DFT results

Pt(100) [Fm-3m]/ZrSiO4(110) [I4_1/amd] contact by r2SCAN+rVV10 with HSE06 band edges (remark: this method failed a lab check: a barrier's change between two metals on one substrate) => electron barrier 2.33 eV, hole barrier 4.16 eV